We ran r2SCAN+rVV10 on a hole trapped by its own lattice distortion in SrS$_3$ in Aea2 (remark: no self-trapped carrier was found) and found that its polaron binding energy is 0.00 eV.

We ran hybrid DFT (HSE06) on the ($\mathrm{Li_{Zn}}$ + $\mathrm{V_{Ga}}$) complex in InGaZnO$_4$ in P2/m (atomically ordered alloy) (remark: the host may rearrange around Li_Zn–v_Ga(+1); Li_Zn–v_Ga(0) can rearrange into a lower defect; Li_Zn–v_Ga can rearrange into a lower defect) and found that its donor level (+/0) above E$_v$ is 0.86 eV and its donor level (+/0) below E$_c$ is 2.13 eV.

We ran DD-RSH-CAM on a $\mathrm{H_{i}}$ center in high-temperature Y(BH$_4$)$_3$ and found that its transition level (+/-) above E$_v$ is 6.07 eV and its transition level (+/-) below E$_c$ is 2.09 eV.

We ran hybrid DFT (HSE06) on NaAg$_2$OsBr$_8$ in P2/m and found that its calculated monolayer energy gap is 0.35 eV.

We ran DFT (r2SCAN) on the (021) surface plane of PtGeSe in Pca2$_1$ (top layer Se, then Pt, a half layer of Ge, Se, Pt, 2 Ge and Se, from the bulk band edges) and found that its ionization potential (IP) is 5.37 eV.

When the (100) surface of C24H20BNa in I-42m (ending in 2 H over 2 H, 2 C, 2 H, 2 C, 2 C and 2 C, from the bulk band edges) is calculated with r2SCAN+rVV10, the E$_{vac}$ − E$_{CBM}$ is 1.53 eV.

We ran r2SCAN+rVV10 on the (10-11) surface plane of Tl$_2$Pb(SeO$_4$)$_2$ in R-3m (top layer a half layer of Pb, then Tl, from the bulk band edges) and found that its E$_{vac}$ − E$_{CBM}$ is 2.37 eV.

When the ($\mathrm{Fe_{Ga}}$ + $\mathrm{V_{Ga}}$) complex in wurtzite GaN in P6$_3$mc is calculated with hybrid DFT (HSE06), the binding energy for Fermi energy at the valence band edge (energy cost of separating the pair) is 0.22 eV, the binding energy for Fermi energy at mid-gap (energy cost of separating the pair) is 0.21 eV, the binding energy for Fermi energy at the conduction band edge (energy cost of separating the pair) is -0.21 eV and the binding energy for neutral defects (energy cost of separating the pair) is 0.22 eV.

We ran r2SCAN with HSE06 band edges on a $\mathrm{N_{O}}$ center in Sr$_2$MgTeO$_6$ in C2/m (Wyckoff 8j, x = 0.02, y = 0.26, z = 0.28) and found that its number of unpaired electrons per defect of charge +1 is 2, its number of unpaired electrons per defect of charge 0 is 1 and its number of unpaired electrons per defect of charge -1 is 0.00.

When the ($\mathrm{Ga_{Cd}}$ + $\mathrm{H_{i}}$) complex in cubic CdTe is calculated with hybrid DFT (HSE06), the total magnetic moment in charge state +2 is 0 μ_B and the total magnetic moment in charge state 0 is 0 μ_B.

When the (10-10) surface plane of Zr$_3$Ni$_2$PdAl$_3$ in P-62m (top layer Al, then Ni) is calculated with DFT (r2SCAN), the work function φ is 4.56 eV.

We ran r2SCAN+rVV10 with HSE06 band edges on a $\mathrm{V_{Y}}$ center in LaYTe$_3$ in Cmcm (at the chemical potential limit most favorable to the defect) and found that its defect formation energy E^f for a mid-gap Fermi level is 2.09 eV.